r2SCAN+rVV10 predicts that tetragonal CrWPt10 intermetallic (I4/mmm) (remark: doubtful: it includes the strain energy of another functional's geometry) has an energy of mixing from CrPt5 and WPt5 in the P4/mmm structure of -7.694 meV/atom.